r²SCAN with HSE06 band edges run on inverse spinel Zn2SnO4 (P4_122), Zn self-interstitial (Zn_i), under the most favorable growth conditions for the defect (remark: further charges may be stable) finished: formation energy with Fermi level in mid gap = 0.00 eV
r²SCAN with HSE06 band edges run on aktashite (Cu6Hg3As4S12), interstitial H atom (H_i), under the most favorable growth conditions for the defect (remark: further charges may be stable) finished: formation energy with Fermi level in mid gap = 1.51 eV
r²SCAN with HSE06 band edges run on Sr2ScGaS5 (Cmc21), Zr on Sc's site, in the growth that favours it most (remark: further charges may be stable) finished: formation energy with Fermi level in mid gap = -0.52 eV
r²SCAN+rVV10 with HSE06 band edges run on InAsS3 (Pnma), S self-interstitial (S_i), under the most favorable growth conditions for the defect (remark: further charges may be stable) finished: formation energy with Fermi level in mid gap = 0.75 eV
r²SCAN+rVV10 with HSE06 band edges run on Na14Mg2Te9 (P-3), Co substituting for Mg (Co_Mg), under the most favorable growth conditions for the defect finished: formation energy with Fermi level in mid gap = 0.71 eV
r²SCAN with HSE06 band edges run on CuBS2 (I-42d), F on S's site, in the growth that favours it most finished: formation energy with Fermi level in mid gap = 2.08 eV
r²SCAN with HSE06 band edges run on schafarzikite-type ZnSb2O4, O vacancy (V_O), Wyckoff site 8h, x = 0.14, y = 0.4, z = 0, growth conditions giving the lowest defect formation energy (remark: further charges may be stable) finished: formation energy with Fermi level in mid gap = 1.01 eV
r²SCAN+rVV10 with HSE06 band edges run on CsAgO (I4/mmm), Cl substituting for O (Cl_O), under the most favorable growth conditions for the defect finished: formation energy with Fermi level in mid gap = 2.55 eV